DFT results

* wurtzite AlN co-doped with Mg (8.33% of cation sites) and Zr (8.33% of cation sites), (0001) layer, +3% biaxial strain, one quasi-random Al₄₀Mg₄Zr₄N₄₈ structure, lowest polarization-inversion path found with no constraint on the path, 48 formula units: r²SCAN+rVV10 transition-state volume per cation 22.49 Å³, saddle-point c/a ratio 1.486, calculated electronic band gap (at the transition state) 2.60 eV